Simulation summary

## rhombohedral AgCl₃Mg(112̄0) surface [R3̄, rhombohedral], 13.0 Å thick film
DFT (LDA) results
computed band gap: 2.60 eV

## hexagonal Mo₃NbSe₈ [P6̄m2, hexagonal], As dopant on a Se site (site 2 of 4), sublattice concentration 1/24
GFN1-xTB (tight binding) results
remark: doubtful: it relaxed to a cell whose proportions differ from the given one's by over 8%
density of states within about 0.4 eV of the Fermi energy: 0.500 states/eV per atom